La$_2$SiZn (space group Fm$\bar{3}$m, cubic) by DFT-PBEsol -> phonon-limited resistivity at 300 K 46.2 μΩ cm
AlLaYZn (space group F$\bar{4}$3m, cubic) by DFT-PBEsol -> phonon-limited resistivity at 300 K 74.1 μΩ cm
IrMo$_2$Rh (space group Pmmm, orthorhombic) by DFT-r2SCAN -> phonon-limited resistivity at 300 K 7.9 μΩ cm
Ba2AgCu (space group P4/mmm) by DFT-r2SCAN -> phonon-limited resistivity at 300 K 37.3 μΩ cm
InMg$_3$ (space group P6$_3$/mmc, hexagonal) by DFT-r2SCAN -> phonon-limited resistivity at 300 K 9.7 μΩ cm
AuIrMoV (space group Pmmm, orthorhombic), fixed VMoIrRh cell by DFT-r2SCAN -> phonon-limited resistivity at 300 K 20.9 μΩ cm
YIn2Al (space group P4/mmm) by DFT-r2SCAN -> phonon-limited resistivity at 300 K 12.9 μΩ cm
Al$_2$LaY (space group Amm2, orthorhombic) by DFT-PBEsol -> phonon-limited resistivity at 300 K 96.5 μΩ cm
TiTaMoRh (space group F-43m) by DFT-r2SCAN (remark: doubtful: two programs disagree under PBEsol) -> phonon-limited resistivity at 300 K 11.8 μΩ cm
MoV (space group Imma, orthorhombic), fixed NbMo cell by DFT-r2SCAN -> phonon-limited resistivity at 300 K 17.8 μΩ cm
CdHf (space group P4/nmm, tetragonal) by DFT-r2SCAN -> phonon-limited resistivity at 300 K 17.3 μΩ cm
C$_2$Ga$_2$Hf$_3$Zr (space group P3m1, trigonal) by DFT-r2SCAN -> phonon-limited resistivity at 300 K 21.2 μΩ cm
Al$_2$BRh$_6$ (space group Fm$\bar{3}$m, cubic) by DFT-PBEsol -> phonon-limited resistivity at 300 K 19.1 μΩ cm
Mg2AlSi (space group Amm2), on the lattice of Mg2GaSi by DFT-PBEsol -> phonon-limited resistivity at 300 K 13.6 μΩ cm
MoRuV$_2$ (space group Fm$\bar{3}$m, cubic) by DFT-PBEsol -> phonon-limited resistivity at 300 K 15.7 μΩ cm
B$_2$CoNi (space group Amm2, orthorhombic), at p = 12 GPa by DFT-r2SCAN -> phonon-limited resistivity at 300 K 13.0 μΩ cm